We ran DFT (PBEsol) on the tetragonal polymorph of HfO2 (P42/nmc) with 3.12% of its cation sites taken by Gd and 3.12% by Nb (stress-free, one quasi-random Hf30GdNbO64 cell) (remark: not checked against measurements) and found that its shortest axis of the pseudocubic unit cell is 5.052 Å, its intermediate-length cell edge in the pseudocubic setting is 5.058 Å and its longest pseudocubic lattice constant is 5.178 Å.

We ran DFT-LDA on Yb-doped, O-deficient tetragonal Hf0.5Zr0.5O2 (P42/nmc) with Yb on 18.8% of cation sites and compensating vacancies on 4.69% of O sites (stress-free, one quasi-random Hf13Zr13Yb6O61 cell) (remark: not checked against measurements; nearer to cubic than to tetragonal) and found that its shortest axis of the pseudocubic unit cell is 5.057 Å, its intermediate-length cell edge in the pseudocubic setting is 5.063 Å and its longest pseudocubic lattice constant is 5.066 Å.

We ran DFT (PBEsol) on antipolar orthorhombic ZrO2 (Pbca) with 3.12 cat.% Gd, 3.12 cat.% Sc and charge-compensating oxygen vacancies (1.56% of O sites) (stress-free, one quasi-random Zr30GdScO63 cell) (remark: not checked against measurements) and found that its shortest axis of the pseudocubic unit cell is 5.029 Å, its intermediate-length cell edge in the pseudocubic setting is 5.092 Å and its longest pseudocubic lattice constant is 5.251 Å.

When antipolar orthorhombic Hf0.5Zr0.5O2 (Pbca) with 12.5 cat.% La, 6.25 cat.% Si and charge-compensating oxygen vacancies (3.12% of O sites) (stress-free, one quasi-random Hf13Zr13La4Si2O62 cell) is calculated with DFT (PBEsol) (remark: not checked against measurements), the shortest axis of the pseudocubic unit cell is 5.071 Å, the intermediate-length cell edge in the pseudocubic setting is 5.137 Å and the longest pseudocubic lattice constant is 5.284 Å.

We ran r2SCAN meta-GGA on antipolar o-Hf0.5Zr0.5O2 (Pbca) with 18.8% Fe cation substitution compensated by 4.69% vacancies on the O sublattice (stress-free, one quasi-random Hf13Zr13Fe6O61 cell) (remark: not checked against measurements) and found that its shortest axis of the pseudocubic unit cell is 5.010 Å, its intermediate-length cell edge in the pseudocubic setting is 5.066 Å and its longest pseudocubic lattice constant is 5.210 Å.

We ran r2SCAN meta-GGA on monoclinic (P21/c) Hf0.75Zr0.25O2 with La on 12.5% of the cation sites and compensating vacancies on 3.12% of the O sites (stress-free, one quasi-random Hf21Zr7La4O62 cell) (remark: not checked against measurements) and found that its shortest axis of the pseudocubic unit cell is 5.205 Å, its intermediate-length cell edge in the pseudocubic setting is 5.246 Å and its longest pseudocubic lattice constant is 5.361 Å.

When Sr-doped, O-deficient tetragonal ZrO2 (P42/nmc) with Sr on 3.12% of cation sites and compensating vacancies on 1.56% of O sites (clamped to the polar phase's (001) plane at -1% biaxial strain, in its own lowest orientation, one quasi-random Zr31SrO63 cell) is calculated with DFT (PBEsol) (remark: not checked against measurements), the shortest axis of the pseudocubic unit cell is 5.005 Å, the intermediate-length cell edge in the pseudocubic setting is 5.106 Å and the longest pseudocubic lattice constant is 5.214 Å.

We ran DFT (PBEsol) on Si:HfO2 in the non-polar Pbcn phase, 6.25% Si on cation sites (clamped to the polar phase's (001) plane at 0% biaxial strain, in its own lowest orientation, one quasi-random Hf30Si2O64 cell) (remark: not checked against measurements) and found that its shortest axis of the pseudocubic unit cell is 4.988 Å, its intermediate-length cell edge in the pseudocubic setting is 5.265 Å and its longest pseudocubic lattice constant is 5.520 Å.

When (Y, Ta) co-doped monoclinic HfO2 (P21/c) with 6.25% Y and 6.25% Ta on the cation sites (clamped to the polar phase's (001) plane at +2% biaxial strain, in its own lowest orientation, one quasi-random Hf28Y2Ta2O64 cell) is calculated with DFT (PBEsol) (remark: not checked against measurements), the shortest axis of the pseudocubic unit cell is 5.124 Å, the intermediate-length cell edge in the pseudocubic setting is 5.130 Å and the longest pseudocubic lattice constant is 5.340 Å.

We ran DFT (PBEsol) on t-phase ZrO2 (P42/nmc) with 6.25 cation % Y filled layer by layer into adjacent cation planes stacked along [010] of the polar phase and compensating vacancies at 1.56% of the O positions (stress-free, Zr30Y2O63 cell) and found that its shortest axis of the pseudocubic unit cell is 5.087 Å, its intermediate-length cell edge in the pseudocubic setting is 5.089 Å and its longest pseudocubic lattice constant is 5.163 Å.

When (Y, Ta) co-doped monoclinic HfO2 (P21/c) with 6.25% Y and 6.25% Ta on the cation sites (stress-free, one quasi-random Hf28Y2Ta2O64 cell) is calculated with r2SCAN meta-GGA (remark: not checked against measurements), the shortest axis of the pseudocubic unit cell is 5.124 Å, the intermediate-length cell edge in the pseudocubic setting is 5.192 Å and the longest pseudocubic lattice constant is 5.303 Å.

We ran r²SCAN+rVV10 on P42/nmc Hf0.5Zr0.5O2 containing 12.5 cation% Nb and compensating cation vacancies on 3.12% of the cation sites (stress-free, one quasi-random Zr14Hf13Nb4O64 cell) (remark: not checked against measurements; the tetragonal cell is distorted, and is tetragonal only on average) and found that its shortest axis of the pseudocubic unit cell is 5.052 Å, its intermediate-length cell edge in the pseudocubic setting is 5.066 Å and its longest pseudocubic lattice constant is 5.200 Å.

When Ti-doped tetragonal Hf0.5Zr0.5O2 (P42/nmc) with 6.25% of the cation sites substituted (clamped to the polar phase's (111) plane at -3% biaxial strain, in its own lowest orientation, one quasi-random Hf15Zr15Ti2O64 cell) is calculated with DFT-LDA (remark: not checked against measurements; the tetragonal cell is distorted, and is tetragonal only on average), the shortest axis of the pseudocubic unit cell is 5.056 Å, the intermediate-length cell edge in the pseudocubic setting is 5.062 Å and the longest pseudocubic lattice constant is 5.184 Å.

We ran DFT (PBEsol) on tetragonal (P42/nmc) HfO2 with Er on 12.5% of the cation sites and compensating vacancies on 3.12% of the O sites (stress-free, one quasi-random Hf28Er4O62 cell) (remark: not checked against measurements; the tetragonal cell is distorted, and is tetragonal only on average) and found that its shortest axis of the pseudocubic unit cell is 5.096 Å, its intermediate-length cell edge in the pseudocubic setting is 5.098 Å and its longest pseudocubic lattice constant is 5.122 Å.

We ran r2SCAN meta-GGA on non-polar orthorhombic (Pbcn) HfO2 with Al on 6.25% of the cation sites and compensating vacancies on 1.56% of the O sites (clamped to the polar phase's (001) plane at -3% biaxial strain, in its own lowest orientation, one quasi-random Hf30Al2O63 cell) (remark: not checked against measurements) and found that its shortest axis of the pseudocubic unit cell is 4.860 Å, its intermediate-length cell edge in the pseudocubic setting is 5.086 Å and its longest pseudocubic lattice constant is 5.759 Å.

We ran DFT-LDA on Ba-doped, O-deficient tetragonal Hf0.5Zr0.5O2 (P42/nmc) with Ba on 6.25% of cation sites and compensating vacancies on 3.12% of O sites (stress-free, one quasi-random Hf15Zr15Ba2O62 cell) (remark: not checked against measurements; the tetragonal cell is distorted, and is tetragonal only on average) and found that its shortest axis of the pseudocubic unit cell is 5.068 Å, its intermediate-length cell edge in the pseudocubic setting is 5.088 Å and its longest pseudocubic lattice constant is 5.136 Å.